Within DD-RSH-CAM, scandium triiodide in R-3 ((0001) in-plane biaxial strain of -3%) is found to have a calculated band gap Eg of 3.50 eV. PtAu3 in C2/m (biaxially strained by +2.4% in the (001) plane, cell otherwise fixed) was studied in EAM (force field), where its ΔE vs. the undeformed cell equals 22.04 meV atom⁻¹ and its ⟨σ∥⟩ (tension positive) equals 7.037 GPa. 2H-tungsten disulphide (at a pressure of 4.5 GPa) was studied in PBEsol on HSE06 bands with spin–orbit coupling, where its electron mobility averaged over all directions at 300 K equals 340.0 cm² V⁻¹ s⁻¹, its electron mobility in the ab plane at 300 K equals 327.9 cm² V⁻¹ s⁻¹, its electron mobility parallel to c at 300 K equals 364.2 cm² V⁻¹ s⁻¹, its hole mobility at 300 K averaged over x, y and z equals 1569 cm² V⁻¹ s⁻¹, its hole mobility within the (001) plane at 300 K equals 1950 cm² V⁻¹ s⁻¹ and its μh,c (300 K) equals 806.6 cm² V⁻¹ s⁻¹. B1 lead sulphide (+1% [110] uniaxial strain) was studied in optB88-vdW, where its ΔE vs. the undeformed cell equals 0.538 meV atom⁻¹ and its uniaxial stress σ (positive in tension) equals 0.614 GPa. Within MACE-MPA-0+D3(BJ) (machine-learned potential), K2SiAs2 in Ibam is found to have an average volume per atom of 28.6 Å^3/atom. Within PET-OMat-S (machine-learned potential), ScLaNi4 in F-43m (remark: without LO-TO splitting) is found to have a top zone-centre optical mode of 268 cm⁻¹. ScInN2 in I41/amd (at a pressure of 2.5 GPa) was studied in LDA (VWN), where its calculated band gap Eg equals 1.50 eV. In the lab, unstrained LaAlO3 (perovskite, R-3c) shows a band gap of 5.6 eV. rhombohedral lanthanum aluminum oxide in R-3c (-1.2% [1-100] uniaxial strain) was studied in HSE06, where its calculated band gap Eg equals 5.16 eV. Hf2GaSb3 in P-4m2 was studied in HSE06, where its calculated band gap Eg equals 0.00 eV. Within PBE0, Ca2MgO3 in P-3m1 is found to have a calculated Eg^dir of 6.637 eV. PtAg in Fddd was studied in PBEsol, where its calculated band gap Eg equals 0.00 eV. Within PBEsol, SrGaScS4 in P4/nbm is found to have a C33 of 118.8 GPa, a C44 of 12.49 GPa, a νH of 0.292, a polycrystalline longitudinal sound velocity of 4.289 km/s, a transverse elastic wave velocity in the polycrystal of 2.323 km/s and a ΘD (elastic) of 268.2 K. Within BEEF-vdW, Zr2CN in I41/amd (on the lattice of Ti2CN) is found to have a calculated band gap Eg of 0.00 eV. Within PBEsol, Ba2SrSO6 in Fm-3m (at a pressure of 1.5 GPa) is found to have a static dielectric constant κ of 16.0. Within HSE06, HfTi2Os3Al6 in Imm2 is found to have a calculated band gap Eg of 0.58 eV. Hf2N2Se in Immm was studied in GLLB-SC (remark: doubtful), where its average electron effective mass equals 0.52 m₀.